Calculated properties

formula, space group, functional, remark, mixing energy relative to Al3BAs4 and Al3BP4 in the Cm structure [meV per atom]
Al3BAs3P, Cm, DFT-HSE06, doubtful: it includes the strain energy of another functional's geometry, -14.13